Simulation summary

[DFT-PBEsol] Cu3K2RbSb2 (space group No. 166), constrained to the RbK2Cu3As2 lattice: C33 = 71.95 GPa, C44 = 22.83 GPa, Poisson's ratio (Voigt–Reuss–Hill average) = 0.307, polycrystalline longitudinal sound velocity = 3.578 km/s, speed of sound (shear waves, polycrystal) = 1.889 km/s, Debye temperature from elastic wave velocities = 217.2 K
[DFT-r2SCAN] Mo8V (space group No. 139): C33 = 485.9 GPa, C44 = 99.13 GPa, Poisson's ratio (Voigt–Reuss–Hill average) = 0.300, polycrystalline longitudinal sound velocity = 6.600 km/s, speed of sound (shear waves, polycrystal) = 3.529 km/s, Debye temperature from elastic wave velocities = 472.2 K
[DFT-PBEsol] Al2Mo2V3 (space group No. 166): C33 = 316.2 GPa, C44 = 58.64 GPa, Poisson's ratio (Voigt–Reuss–Hill average) = 0.332, polycrystalline longitudinal sound velocity = 6.581 km/s, speed of sound (shear waves, polycrystal) = 3.300 km/s, Debye temperature from elastic wave velocities = 454.9 K
[DFT-PBEsol] Ga5HfIr (space group No. 123): C33 = 201.0 GPa, C44 = 50.33 GPa, Poisson's ratio (Voigt–Reuss–Hill average) = 0.328, polycrystalline longitudinal sound velocity = 4.314 km/s, speed of sound (shear waves, polycrystal) = 2.182 km/s, Debye temperature from elastic wave velocities = 284.9 K
[DFT-PBEsol] NiAs-type CrS (space group P63/mmc), on the lattice of TiS: C33 = 184.6 GPa, C44 = 72.11 GPa, largest atomic spin magnetic moment = 2.514 μB; vs lab value: unstrained CrS (C2/c): ordered moment = 3.4 μB (for Cr, 77 K)
[DFT-PBEsol] CaSrPBr (space group R3m): C33 = 51.62 GPa, C44 = 19.15 GPa, Poisson's ratio (Voigt–Reuss–Hill average) = 0.250, polycrystalline longitudinal sound velocity = 4.271 km/s, speed of sound (shear waves, polycrystal) = 2.465 km/s, Debye temperature from elastic wave velocities = 266.6 K
[DFT-HSE06] Al4Co2Pt (space group No. 166): C33 = 293.4 GPa, C44 = 98.11 GPa, Poisson's ratio (Voigt–Reuss–Hill average) = 0.248, polycrystalline longitudinal sound velocity = 6.388 km/s, speed of sound (shear waves, polycrystal) = 3.698 km/s, Debye temperature from elastic wave velocities = 516.2 K
[r2SCAN+rVV10] PtS2Se2Ti (space group No. 164), constrained to the TiSnS2Se2 lattice: C33 = 7.54 GPa, C44 = 5.89 GPa, Poisson's ratio (Voigt–Reuss–Hill average) = 0.184